First-principles data

InSrRbO3 (No. 63) was studied in r2SCAN shifted to the HSE06 gap, where its lowest photon energy with direct absorption coefficient α_dir ≥ 1 μm⁻¹ equals 3.83 eV, its calculated absorption threshold measured from the band-gap energy equals 0.28 eV, its lowest photon energy with direct absorption coefficient α_dir ≥ 10 μm⁻¹ equals 4.56 eV, its linear absorption coefficient (direct transitions, 589 nm) equals 0.00 per μm and its limiting efficiency of a 0.5-micrometre-thick solar cell based on the direct absorption spectrum equals 0.3 %.

Within r2SCAN+rVV10, C10H13NO3 (No. 2) is found to have a m_h* (15° from b) of 4.0 m₀, a valence-band hole effective mass at an angle of 16° to the reciprocal axis c* of 10 m₀ and an effective mass of holes at 9° to the bc-plane normal of 23 m₀.

Within DFT (r2SCAN), HoPd2Si2 (I4/mmm) is found to have a Ho 5d PDOS per atom integrated over occupied states of 2.1, an occupied Ho 5d band centre relative to E_F of -2.74 eV, a Pd 4d PDOS per atom integrated over occupied states of 9.3, an occupied Pd 4d band centre relative to E_F of -4.00 eV, a Si 3p PDOS per atom integrated over occupied states of 2.9 and an occupied Si 3p band centre relative to E_F of -3.74 eV.

Within DFT (r2SCAN), Zn2Ag3 (No. 71) is found to have an Ag 4d PDOS per atom integrated over occupied states of 9.9, an occupied Ag 4d band centre relative to E_F of -5.23 eV, a Zn 3d PDOS per atom integrated over occupied states of 10 and an occupied Zn 3d band centre relative to E_F of -7.81 eV.

The 155Gd Mössbauer spectrum of Rb2GdF5 (Pnma) was studied in DFT (r2SCAN), where its Gd isomer shift relative to the SmPd3 source equals 0.58 mm/s, its Mössbauer quadrupole coupling of gadolinium equals -4.89 mm/s, its zz component of the Gd electric-field-gradient tensor in its principal axis system equals -11.1 ×10²¹ V/m² and its Gd-site field-gradient asymmetry parameter equals 0.34.

Bi2La4O9 (No. 1) was studied in GW (G0W0@r2SCAN), where its calculated minimum direct band gap equals 4.33 eV, its Z(VBM) equals 0.77, its quasiparticle residue at the bottom of the conduction band equals 0.82, its calculated energy gap including spin-orbit interaction equals 4.02 eV and its calculated direct gap E_g,dir with spin-orbit coupling included equals 4.20 eV.

Within DFT (r2SCAN), Zr2FeNi3 (R-3m) is found to have a G of 77.3 GPa, an E-modulus of 199 GPa, a Poisson's ratio σ of 0.29, a mass density of 8.08 g/cm3, a modulus of hydrostatic compression of 158 GPa and a universal elastic anisotropy index of 0.19.

Within r2SCAN with spin–orbit coupling, Fe2TaHf (No. 123) is found to have an anisotropy constant K of 2.88 MJ/m³ and a magnetic anisotropy energy (MAE) of 0.54 meV per magnetic atom.

InScBa (No. 129) was studied in DFT (r2SCAN), where its In 5p PDOS per atom integrated over occupied states equals 3.4 and its occupied In 5p band centre relative to E_F equals -0.92 eV.

Within DFT (r2SCAN), ZrNi9Al2 (P4/mmm) is found to have a bulk modulus K of 197 GPa.

Within DFT (r2SCAN), ScAu3 (I4/mmm) is found to have a Sc 3d PDOS per atom integrated over occupied states of 1.9, an occupied Sc 3d band centre relative to E_F of -2.87 eV, an Au 5d PDOS per atom integrated over occupied states of 9.7 and an occupied Au 5d band centre relative to E_F of -4.84 eV.

Sn3FeCa (No. 107) was studied in DFT (r2SCAN), where its unscreened Drude ħω_p equals 3.57 eV, its minimum unscreened plasma energy over polarizations equals 3.37 eV, its first (lowest) plasmon energy equals 13.37 eV, its solar absorptance of an opaque sample equals 41 %, its visible light transmittance of a 10 nm film equals 21 % and its spectral extent of optical hyperbolicity equals 0.00 eV.